Simulation summary

formula & space group & theory & energy of mixing from AgInSe2 and AgInTe2 in the Pna21 structure [meV/atom] \\
\hline
AgInSeTe & Pc & DFT-PBEsol & 8.118 \\